| Crystal | Symmetry | Method | Density [g/cm³] | Cohesive energy [eV/atom] | States at Fermi level [per eV per atom] |
|---|---|---|---|---|---|
| B4 Co2 Ta1 | P4₂/mmc | DFT (r2SCAN) | 9.73 | 6.50 | 0.25 |